Computed values

| Crystal | Symmetry | Method | Remark | Formation energy per atom [eV per atom] |
|---|---|---|---|---|
| InGa3Al4Sb4As4 | No. 1 | r²SCAN | - | -0.34 |
| PrAlGe | I41md | r²SCAN | - | -0.85 |
| Ni2HfSi | No. 51 | vdW-DF-cx | doubtful: it includes the strain energy of another functional's geometry | -0.60 |
| Cu2Al2SeTe3 | C2 | SevenNet-l3i5 (machine-learned potential) | - | -0.41 |